With PBEsol on HSE06 geometries, we obtain for a Si dangling bond (backed by three Si, a centre of the Pb family) (charge +1; 1.1 Å into the Si from the interface; nearest its centre are Si at 0.0 Å, Si at 2.3 Å and Si at 2.3 Å) in a stack of SiO₂/Si(110) structure after nitridation (remark: atoms' shifts narrowly missed their lab check; one small model of the interface) an initial-state Si 2p binding-energy shift caused by the defect (mean over 2 atoms 3.5 Å from the defect's centre) of 0.42 eV, an initial-state Si 2p binding-energy shift caused by the defect (one atom 3.8 Å from the defect's centre) of 0.31 eV, an initial-state Si 2p binding-energy shift caused by the defect (one atom 3.9 Å from the defect's centre, the lower in value of 2 sorts there) of 0.35 eV, an initial-state Si 2p binding-energy shift caused by the defect (one atom 3.9 Å from the defect's centre, the higher in value of 2 sorts there) of 0.44 eV, an initial-state Si 2p binding-energy shift caused by the defect (one atom 4.0 Å from the defect's centre) of 0.29 eV and an initial-state Si 2p binding-energy shift caused by the defect (mean over 2 atoms 4.1 Å from the defect's centre, the lower in value of 2 sorts there) of 0.31 eV.